DFT results

P diffusion along the (20-21)[1-210] symmetric tilt grain boundary in hcp Ru
functional: RPBE
remark: the same calculation in r2SCAN missed its lab check
energy difference between substitutional P and the most stable state of P there: 0.00 eV
ΔE(P_Ru–V_Ru) vs. the lowest-energy P configuration there: 1.22 eV
P interstitial(cy) energy relative to the P ground-state configuration there: 1.21 eV